First-principles data

## HMe-amd adsorbed on Si-terminated NiSi2(111), HMe-amd: N,N'-dimethylacetamidine
optB88-vdW//rev-vdW-DF2 results
remark: the same calculation in rev-vdW-DF2 missed its lab check
surface binding energy of the adsorbate, E_b (negative if bound): -1.49 eV
reaction energy to form it from the gases CH4, NH3 and H2: 3.00 eV

## TaCl5 adsorbed on amorphous Al2O3 with 7.2 F per nm², coverage 0.90 per nm², intact
RPBE-D3//r²SCAN+rVV10 results
remark: not checked against measurements; one small patch, and a learned potential made the glass; the surface is metastable, as it has a lower form; a bond of the surface opens
adsorption energy, negative when adsorption is favourable: -1.31 eV

## HNMe2 adsorbed on fluorinated monoclinic HfO2(001), with 7.6 bridging F per nm², coverage 0.95 per nm², intact
ωB97M-V//r²SCAN+rVV10 results
remark: not checked against measurements; one of several forms of this termination; the surface is metastable, as it has a lower form
adsorption energy, negative when adsorption is favourable: -1.83 eV

## MeOH adsorbed on α-cristobalite SiO2(101) with 2.4 OSiMe3 and 2.4 OH per nm², coverage 0.61 per nm², intact
HSE06-D3//r²SCAN+rVV10 results
remark: not checked against measurements; one of several forms of this termination
adsorption energy, negative when adsorption is favourable: -0.72 eV

## MeNHNH2 adsorbed on bare Cu(111), coverage 1.14 per nm², intact
vdW-DF2 results
remark: the same calculation in r2SCAN+rVV10 missed its lab check
adsorption energy, negative when adsorption is favourable: -0.59 eV

## Br2 adsorbed on Ru(0001), with a full layer of H in fcc hollows, coverage 0.99 per nm², intact
vdW-DF2 results
remark: not checked against measurements; at best metastable, as a reacted form is lower in r2SCAN+rVV10
adsorption energy, negative when adsorption is favourable: -0.36 eV

## atomic F adsorbed on TiN(111), with a full layer of O in the places of the next N, and H on one O in three, coverage 1.08 per nm²
r²SCAN+rVV10 results
remark: not checked against measurements; an idealized termination; a bond of the surface opens
adsorption energy, negative when adsorption is favourable: -4.32 eV
E_ad referenced to 0.5 F2: -3.46 eV

## C2H4 adsorbed on Si(111), with one H on each top Si atom, coverage 0.87 per nm², intact
r²SCAN+rVV10 results
remark: not checked against measurements; at best metastable, as a reacted form is lower in r2SCAN+rVV10
adsorption energy, negative when adsorption is favourable: -0.13 eV

## Al(CH3)3 adsorbed on Mo(110) with a precoverage of 7.1 CH3 nm⁻², 1.12 nm² cell
r²SCAN+rVV10//rev-vdW-DF2 results
remark: the same calculation in rev-vdW-DF2 missed its lab check on clean surfaces
surface binding energy of the adsorbate, E_b (negative if bound): -0.66 eV

## SiHBr3 on Si-terminated Mo3Si(110)
r²SCAN+rVV10//rev-vdW-DF2 results
remark: the same calculation in rev-vdW-DF2 missed its lab check; some starts fell apart, so it may be short-lived
surface binding energy of the adsorbate, E_b (negative if bound): -0.64 eV
reaction energy to form it from the gases HBr, SiH4 and H2: -3.05 eV

## freestanding MoS2 monolayer with adsorbed WCl5, coverage 0.72 per nm², intact
ωB97M-V//r²SCAN+rVV10 results
remark: not checked against measurements
adsorption energy, negative when adsorption is favourable: -0.56 eV

## SiH(NMe2)3 adsorbed on Ir(111), with a quarter layer of O in fcc hollows (2×2), coverage 0.98 per nm², intact
rev-vdW-DF2 results
remark: not checked against measurements; at best metastable, as a reacted form is lower in r2SCAN+rVV10
adsorption energy, negative when adsorption is favourable: -1.77 eV

## adsorbed CH3CCH on Rh(111)
RPBE//rev-vdW-DF2 results
remark: the same calculation in rev-vdW-DF2 missed its lab check
surface binding energy of the adsorbate, E_b (negative if bound): -1.86 eV
formation energy w.r.t. CH4(g) + H2(g): 3.11 eV

## InCl3 adsorbed on bare wurtzite ZnO(10-10), coverage 0.75 per nm², intact
RPBE-D3//r²SCAN+rVV10 results
remark: not checked against measurements; counts from the monomer, though the vapour can be largely dimers
adsorption energy, negative when adsorption is favourable: -3.07 eV

## RuF4 adsorbed on Ru/Si-terminated CsCl-type RuSi(110)
RPBE//rev-vdW-DF2 results
remark: the same calculation in rev-vdW-DF2 missed its lab check
surface binding energy of the adsorbate, E_b (negative if bound): -2.31 eV
ΔE_f (vs. Ru(s), HF(g), H2(g)): 1.26 eV

## SiF2I2 adsorbed on Si-terminated C49-TiSi2(021) (axes a < c < b)
rev-vdW-DF2 results
remark: this method missed its lab check
surface binding energy of the adsorbate, E_b (negative if bound): -0.44 eV
formation energy referenced to gas-phase HF, SiH4, HI and H2: -4.20 eV

## Ni(PF3)4 adsorbed on Al/Ni-terminated NiAl(110) precovered with 21.9 Ni per nm², 1.64 nm² cell
optB88-vdW//rev-vdW-DF2 results
remark: the same calculation in rev-vdW-DF2 missed its lab check on clean surfaces; the program warned about an electronic state
surface binding energy of the adsorbate, E_b (negative if bound): -0.75 eV
ΔΔE_ads vs. clean surface (positive = weaker binding): -0.11 eV

## atomic O adsorbed on Ge(100)-(2×1), with one H on each dimer atom, coverage 0.78 per nm²
r²SCAN+rVV10 results
remark: not checked against measurements; at best metastable, as a reacted form is lower in r2SCAN+rVV10; a bond of the surface opens
adsorption energy, negative when adsorption is favourable: -5.31 eV
E_ad referenced to 0.5 O2: -2.48 eV

## Al(CH3)3* on Al/Co-terminated CoAl(110) precovered with 14.3 Al*/nm², 0.91 nm² cell
r²SCAN+rVV10//rev-vdW-DF2 results
remark: the same calculation in rev-vdW-DF2 missed its lab check on clean surfaces; an adsorbed state may be short-lived; it may split as it lands; the slab's lower magnetic state isn't used
surface binding energy of the adsorbate, E_b (negative if bound): -1.51 eV
ΔΔE_ads vs. clean surface (positive = weaker binding): 0.19 eV

## H2O on an initially clean (100) surface of TiC, coverage 0.82 per nm², intact
vdW-DF2 results
remark: the same calculation in r2SCAN+rVV10 missed its lab check
adsorption energy, negative when adsorption is favourable: -0.54 eV

## NH3 adsorbed on GaN(0001), with NH2 on three in four of the top Ga atoms and NH3 on the rest, coverage 0.95 per nm², intact
RPBE-D3//r²SCAN+rVV10 results
remark: not checked against measurements; the slab has an unscreened polarization field
adsorption energy, negative when adsorption is favourable: -0.22 eV

## acetylacetone (enol) adsorbed on bare rutile TiO2(110), coverage 0.87 per nm², intact
ωB97M-V//r²SCAN+rVV10 results
remark: depends on the slab's thickness; at best metastable, as a reacted form is lower in r2SCAN+rVV10
adsorption energy, negative when adsorption is favourable: -1.80 eV

## H2O on fluorinated monoclinic ZrO2(-111) with 18.0 F/nm², coverage 0.75 per nm², intact
RPA@PBEsol//r²SCAN+rVV10 results
remark: not checked against measurements; the surface is metastable, as it has a lower form; a bond of the surface opens
adsorption energy, negative when adsorption is favourable: -1.02 eV

## BuOH adsorbed on diamond(100)-(2×1), with one H on each dimer atom, coverage 0.99 per nm², intact
HSE06-D3//r²SCAN+rVV10 results
remark: not checked against measurements
adsorption energy, negative when adsorption is favourable: -0.40 eV